First-principles data

With r²SCAN, we obtain for Ru substituting for Ni in LaNiO3 (R-3c) (12.5% Ru) an a-axis length of 5.512 Å, a c-axis lattice parameter of 13.18 Å, an average distance from the impurity site to the 6 nearest atoms of 1.940 Å and a relative variation of the volume per atom of 2.658 %.
Calculations on In substituting for Mg in MgTiF6 (Fm-3m) (1 in 4) with HISS yield a calculated largest gap near EF of 5.465 eV, a calculated energy gap between occupied and unoccupied states of 0.285 eV, a total magnetic moment per cell of 1 μB and a largest local spin magnetic moment μ_spin of 0.748 μB.